Simulation summary

Calculations on Hf3Zr2Se7Te3 (space group P3m1) with SCAN+rVV10 yield a N(E) within ~0.4 eV of E_F of 0.197 states/eV per atom.
Calculations on KLa2MnO5 (space group Immm) (spins 120° spiral) with AM05 yield a net magnetic moment μ of 0.00 Bohr magnetons per atom.